CCSD(T)//ωB97X-D3(BJ) predicts that the SnF2(OH)⁺ + OH⁻ channel in the electron-impact ion-pair dissociation of gas-phase SnF2(OH)2 (remark: not checked against measurements) has an Eth (thermochemical, 0 K) of 11.38 eV. PBE0-D3(BJ)//ωB97X-D3(BJ) predicts that the gas-phase dissociative ionization e⁻ + nBuNH2 → NH2CH2CH2 + C2H5⁺ + 2 e⁻ (parent molecule: butylamine) has an Eth (thermochemical, 0 K) of 11.75 eV. CCSD(T)//ωB97X-D3(BJ) predicts that the electron-induced dipolar dissociation of gaseous IrHF into F⁻ and IrH⁺ (remark: not checked against measurements; a ground state's spin is unsure) has an Eth (thermochemical, 0 K) of 9.30 eV. PBE0-D3(BJ)//ωB97X-D3(BJ) predicts that the gas-phase dissociative electron attachment e⁻ + GeMe3(OiPr) → GeMe2(OiPr)⁻ + CH3 (remark: not checked against measurements) has an Eth (thermochemical, 0 K) of 1.83 eV. r2SCAN-D4//ωB97X-D3(BJ) gives dissociative electron ionisation of isolated In(OH) (products: In⁺, OH, 2 e⁻) (remark: not checked against measurements) an Eth (thermochemical, 0 K) of 9.88 eV. r2SCAN-D4//ωB97X-D3(BJ) gives neutral loss of OH on electron ionization of gaseous Al(OH)3 (products: Al(OH)2⁺ + OH + 2 e⁻) (remark: not checked against measurements; a structure keeps a stray imaginary mode) an Eth (thermochemical, 0 K) of 12.70 eV. B2GP-PLYP-D3(BJ)//ωB97X-D3(BJ) predicts that the gas-phase dissociative electron attachment e⁻ + ZrH2F → ZrH2⁻ + F (remark: not checked against measurements; spin-contaminated) has an Eth (thermochemical, 0 K) of 6.36 eV. ωB97M-V//ωB97X-D3(BJ) predicts that the gas-phase dissociative ionization e⁻ + TeCl(NEtMe) → Te(NEtMe) + Cl⁺ + 2 e⁻ (remark: not checked against measurements) has an Eth (thermochemical, 0 K) of 15.73 eV.